Simulation summary

Task: estimate the GGA-PBE result for As3 Ga6 P1 Sb2 (P3m1, no. 156).
Answer: density 6.086 g/cm³, mean distance to the nearest neighbour 2.664 Å, lattice constant a 3.782 Å, lattice constant c 20.21 Å and mean distance from the Ga site to its first shell of neighbours 2.742 Å

Task: estimate the GGA-PBEsol result for F3 Fe1 K1 (I4/mcm, no. 140).
Answer: density 3.704 g/cm³, mean distance to the nearest neighbour 2.208 Å, lattice constant a 5.776 Å, lattice constant c 8.168 Å and mean distance from the Fe site to its 6 nearest neighbours 2.042 Å

Q: What does DFT-LDA give for Ti (Im-3m, no. 229)?
A: The density is 5.032 g/cm³, the mean distance to the nearest neighbour is 2.738 Å, the lattice constant a is 3.161 Å and the mean distance from the Ti site to its 8 nearest neighbours is 2.738 Å.
Experiment gives Ti (Im-3m) a density of 4.32 g/cm³ (β, bcc, high-temperature phase, actual measurement temperature unclear) and a = 3.307 Å (beta, bcc (W type), above 900 C).

Q: What does GGA-PBEsol give for dhcp Pd?
A: The density is 12.13 g/cm³, the mean distance to the nearest neighbour is 2.736 Å, the lattice constant a is 2.736 Å, the lattice constant c is 8.989 Å and the mean distance from the Pd site to its 12 nearest neighbours is 2.741 Å.
Measurements on Pd (Fm-3m) find a density of 12 g/cm³ (at STP).

Q: What does GGA-PBEsol give for LaVN2 (P4/mmm) (remark: not the ground state)?
A: The density is 6.513 g/cm³, the mean distance to the nearest neighbour is 2.336 Å, the lattice constant a is 3.448 Å, the lattice constant c is 4.671 Å and the mean distance from the V site to its 6 nearest neighbours is 2.404 Å.

Task: estimate the GGA-PBE result for Cu1 O6 Pb2 Zn1 (R3, no. 146).
Answer: density 8.361 g/cm³, mean distance to the nearest neighbour 2.081 Å, lattice constant a 5.498 Å, lattice constant c 14.55 Å and mean distance from the Pb site to its 6 nearest neighbours 2.250 Å

Q: What does GGA-PBEsol give for B2 AlRh (Pm-3m)?
A: The density is 8.211 g/cm³, the mean distance to the nearest neighbour is 2.574 Å, the lattice constant a is 2.973 Å and the mean distance from the Al site to its 8 nearest neighbours is 2.574 Å.
Experimentally, AlRh (Pm-3m) has a density of 8.1 g/cm³ (X-ray) and a = 2.99 Å (CsCl type).

Task: estimate the r²SCAN result for CaCdBe6S8 (P-42m).
Answer: density 2.737 g/cm³, mean distance to the nearest neighbour 2.219 Å, lattice constant a 5.196 Å, lattice constant c 10.41 Å and mean distance from the Be site to its 4 nearest neighbours 2.182 Å